Simulation summary

Compound  Method  Remark  Result
film of cobalt aluminide (110) on antimony trisulfide (100)  r²SCAN+rVV10  this method failed a lab check: work of separation  W_sep 1.25 J/m2
film of V₃Ge(111) on Hf₃Al₃C₅(0001)  r²SCAN+rVV10  -  W_sep 3.91 J/m2; shortest interatomic distance across the interface 2.31 Å; contact potential difference V_CPD 0.64 eV
film of Cs₂HgO₂(001) on Ba₄Sb₂O(001)  r²SCAN+rVV10  -  W_sep 0.34 J/m2; shortest interatomic distance across the interface 2.47 Å; dipole-induced potential shift at the interface -2.16 eV
film of zinc orthostannate (101) [spinel (111)] on rhombohedral molybdenum disulfide (0001)  r²SCAN+rVV10  -  W_sep 0.44 J/m2; shortest interatomic distance across the interface 2.49 Å; dipole-induced potential shift at the interface 1.88 eV